DFT results

compound & space group & functional & DOS near E$_F$ (about ±0.4 eV) [states/eV per atom] \\
\hline
tetragonal BaAg$_2$As$_2$ & I4/mmm, no. 139 & PBE+D3(BJ) & 0.355 \\